We ran r2SCAN+rVV10 on the Re(10-11)/Bi2Se3O10(110) interface (remark: this method failed a lab check: work of separation) and found that its W_sep is 2.95 J/m2.